Computed values

[optB88-vdW//rev-vdW-DF2] H-transfer step from adsorbed CHCHC to the Ni(111) surface, CHCHC* → CCHC* + H* (remark: not checked against measurements): reaction energy with each species adsorbed separately = 0.19 eV
[LC-ωPBE-D3(BJ)/SMD//B3LYP-D4] aqueous oxidation of the Si-Si bond of SiH2-SiH2 in the ring SiH2(SiH2)3 (a cluster model of amorphous silicon) by HO2⁻, 3 more waters included explicitly, 1 mol dm⁻³ etchant, oxidation proceeds stepwise (remark: this method missed its lab check): Gibbs free energy of activation ΔG‡ at 25 °C for the greatest climb from the reactants or any previously reached minimum (whether or not on the path) = 57.0 kJ/mol, log10(k_Eyring/s⁻¹) per bond at 25 °C with 1 mol/L etchant = 2.8
[BEEF-vdW on rev-vdW-DF2 geometries] bare Mo(110), ordered monolayer of the carboxylic acid C11H5F17O2 (R-COOH → RCOO* + ½ H2, R = 1H,1H,2H,2H-perfluorodecyl), 2.38 molecules per nm², 1 per cell (remark: not checked against measurements): bare-surface work function Φ_0 = 4.79 eV
[DFT-PBEsol] hexagonal titanium (Ti) in P6₃/mmc, Si_Ti at the prismatic ⟨a⟩ edge dislocation, dislocation with 1/3⟨11-20⟩ Burgers vector on the (11̄00) slip plane, line sense along [0001], supercell length 9.2 Å per defect along the line: Si nearest-neighbour distance at the dislocation core = 2.56 Å, Löwdin charge on Si at the dislocation core = -0.68 e, distance from the dislocation core center to the most stable site = 1.3 Å, percentage excess in Voronoi volume at its preferred site in the pristine core = -4.4 %
[ωB97M-V//PBE0-D3(BJ)] gas-phase reaction AlH(CH3)I → AlHI + CH3 (remark: not checked against measurements): enthalpy of reaction at 298 K = 348.6 kJ/mol
[rev-vdW-DF2//r2SCAN+rVV10] ClF₃ on the Si(100)-(2×1):Cl surface, one Cl on every dimer atom, coverage 0.85 per nm², reacted: split into Cl (on Si) and 3 × F (on Si), 3 Cl-F bonds opened (remark: not checked against measurements; other products may be lower): reactive adsorption energy E_ads vs. gas-phase adsorbate (more negative = stronger binding) = -9.72 eV
[rev-vdW-DF2] dissociation of adsorbed Rh(CH₃C(O)CHC(CH₂)O)(acac) into Rh(acac)* and CH₃C(O)CHC(CH₂)O* on Rh(211), acac: acetylacetonate (remark: this method puts whole depositions too far uphill): reaction energy with each species adsorbed separately = -0.23 eV
[CCSD(T)//ωB97X-D3(BJ)] production of OH⁻ plus SnCl₂(OH) by dissociative attachment of a free electron to vapor-phase SnCl₂(OH)₂ (remark: not checked against measurements): thermochemical threshold E_th(0 K) = 2.00 eV
[DFT-PBEsol] fcc copper, defect pair of vanadium on a lattice site and a vacancy, in the most stable geometry along its diffusion pathway: m_loc (solute) = 1.5 μB, change in total magnetic moment due to the defect = 2.2 μB
[r2SCAN on r2SCAN+rVV10 geometries] adsorbate-free Pt (111) facet, C atom (in C10H9Ru; bonded to 2 C and Ru, and to Pt of the surface) of the adsorbed product of the step RuCp2 → C10H9Ru* + H* (RuCp2 dissociates at a C-H bond of a ring), adsorption density 0.94 nm⁻² (remark: the program warned about the relaxation's electronic state; the product may have lower forms): Bader charge on C in the ground state = -0.09 e, Bader charge on C in the core-hole state, including the charge of the hole = -1.01 e, adsorbate Bader electron gain in the core-hole state (overstates charge transfer) = 0.97
[DFT (r2SCAN)] monoclinic HfO2 in P21/c, Si on Hf's site next to Sr on Hf's site, charge -2, C1 symmetry, atom: the defect's Si, with 4 O as neighbours: on-site IFC along the stiffest principal axis (rest of the lattice fixed) = 41.8 eV/Å², second-largest eigenvalue of the single-atom Hessian (all other atoms frozen) = 38.5 eV/Å², self-force constant along the softest principal axis with the rest of the lattice frozen = 31.9 eV/Å²
[DD-r2SCAN] alpha-aluminium oxide in R3̄c, Ru on the Al site (RuAl), overall spin moment 2 μB when the defect charge is +1, 1 μB when it is 0 (remark: such values missed their lab check): classical (Franck-Condon) emission energy for radiative electron capture at charge +1 = 5.41 eV, vertical photoionisation energy for electron release from charge state 0 = 7.57 eV, vertical PL energy, valence band hole captured by the defect at q = 0 = 2.57 eV, vertical photoionization energy for hole emission from charge state +1 = 4.74 eV
[DFT (r2SCAN)] hexagonal MgNi₆Si₆ in P6/mmm: lattice parameter a = 4.855 Å, c = 7.593 Å
[LAK on r2SCAN geometries] amorphous phase of In-Ga-Zn-O with 2:1:1 cation stoichiometry, O atom (bonded to 3 In and 1 Ga at 1.85 to 2.33 Å), undefected host, quenched structure no. 5 (remark: such values missed their lab check; a learned potential made the glass): ¹⁷O quadrupolar coupling constant C_Q = -3.26 MHz
[r2SCAN+rVV10] HfCl4 adsorbed on fluorinated bixbyite Y2O3(111), with 3.1 bridging F per nm², coverage 0.52 per nm², intact (remark: not checked against measurements; partly dissociated, with a bond stretched by over 18%): E_ads (negative for stable adsorption) = -3.21 eV
[r2SCAN+rVV10//rev-vdW-DF2] an adlayer of atomic H on Si-terminated hexagonal MoSi2(10-11), 1.07 nm² cell (remark: not checked against measurements): integral formation energy per adsorbate at 0.9 nm⁻², referred to gaseous H₂ = -0.56 eV, integral formation energy per adsorbate at 3.7 nm⁻², referred to gaseous H₂ = -0.50 eV, integral formation energy per adsorbate at 5.6 nm⁻², referred to gaseous H₂ = -0.43 eV, integral formation energy per adsorbate at 11.2 nm⁻², referred to gaseous H₂ = -0.35 eV, integral formation energy per adsorbate at 13.1 nm⁻², referred to gaseous H₂ = -0.31 eV, integral formation energy per adsorbate at 15.0 nm⁻², referred to gaseous H₂ = -0.31 eV
[RPBE] Si DB backed by three Si atoms near the Si(001)/Al₂O₃ interface, 0.9 Å into the Si from interface 1, the upper (001) face of Si against Al2O3, total charge 0, reaction: Si• + HF → Si-F + H (remark: one path at one site in one model; the released atom ends up bonded, not free; more than one step, with one saddle converged; not checked against measurements): activation energy for the reverse reaction, E_a,r = 0.35 eV
[r2SCAN+rVV10//rev-vdW-DF2] reaction Ti(CH3)2Cp2* → Ti(cyclo[CCHCHCHCH])(CH3)2(Cp)* + H* on Si-terminated C49-TiSi2(021) (axes a < c < b) (remark: the same calculation in rev-vdW-DF2 missed its lab check; the barrier may be far too high, as the path may not begin at the reactant's lowest pose): forward activation barrier from the adsorbed reactant = 1.60 eV, apparent activation energy relative to the gas-phase reactant = 0.19 eV
[ωB97X-D3(BJ)] pre-reaction complex of the gas-phase oxidative addition Ru(CO)₄ + SiH₂Cl₂ → Ru(SiH₂Cl)Cl(CO)₄, singlet state: scissile Si–Cl bond distance = 2.07 Å, MBO(Si–Cl) for the bond broken during the reaction = 1.04, Ru-Si internuclear distance for the bond formed in going from reactants to products = 3.44 Å, Ru–Si Mayer BO (bond made in the reaction) = 0.04, Ru-Cl internuclear distance for the bond formed in going from reactants to products = 2.62 Å, Ru–Cl Mayer BO (bond made in the reaction) = 0.33
[hybrid DFT (HSE06)] 4H-carborundum, interstitial Si (Siᵢ), minimum-energy configuration at every charge state (remark: not checked against measurements): lowest principal value of the force dipole tensor at defect charge q = +2, Fermi level at the top of the valence band (positive when it dilates the crystal) = 16.1 eV, P_2 (principal elastic dipole components ordered P_1 ≤ P_2 ≤ P_3, positive = expansive), q = +2, E_F = E_VBM = 16.1 eV, largest elastic dipole eigenvalue at charge +2, Fermi energy at the valence-band maximum (positive if the lattice expands) = 17.6 eV
[HSE06 ΔSCF] HfO2 on Si(001), Si atom (bonded to 1 O at 1.70 Å and 2 Si at 2.38 to 2.39 Å; 0.0 Å from the defect's centre; 0.3 Å into the Si from the interface) at a Si dangling bond (backed by two Si and one O) (charge -1; 0.3 Å into the Si from the interface) in a stack (remark: atoms' shifts narrowly missed their lab check; one small model of the interface; the frozen core made Si's shifts 12% too large in test molecules): Si 2p core-level shift relative to the mean binding energy inside defect-free Si = -0.60 eV
[RPBE//PBE0-D3(BJ)] the gas-phase reaction SiCl3N(C(CH3)(NCH(CH3)2))(CH(CH3)2) → SiCl3NHCH(CH3)2 + CH3CH(CH3)NCCH2 (remark: not checked against measurements): enthalpy of reaction at 298 K = 57.7 kJ/mol
[r2SCAN+SOC + Boltzmann transport with a constant relaxation time] Sr3Tl5 in Cmcm, r2SCAN structure, axes b < a < c (remark: the same calculation in r2SCAN missed its lab check on Hall coefficients for a constant mean free path; a component's sign depends on the scattering that is assumed): weak-field ordinary Hall coefficient at 295 K with the magnetic field along the a axis = 2.37 ×10⁻¹⁰ m³/C, ordinary Hall coefficient for B ∥ b and ω_cτ ≪ 1 at 295 K (R_H < 0 for electrons) = -0.046 ×10⁻¹⁰ m³/C, ordinary weak-field Hall coefficient at 295 K with the field along the c axis (negative for electron-like carriers) = -0.620 ×10⁻¹⁰ m³/C, directional mean of the ordinary Hall coefficient for ω_cτ ≪ 1 at 295 K (R_H < 0 for electrons) = 0.566 ×10⁻¹⁰ m³/C
[scalar-relativistic r2SCAN] silicon–silver neutral-atom pair in isolation, lowest-lying state found, central collision (b = 0), energy in the centre-of-mass frame (remark: not checked against measurements): distance of closest approach at 1000 eV = 0.535 Å, distance of closest approach at 3000 eV = 0.3639 Å